Simulation summary

When C10H13BrO4S (space group P-1) is calculated with HSE06, the theoretical energy band gap is 4.71 eV.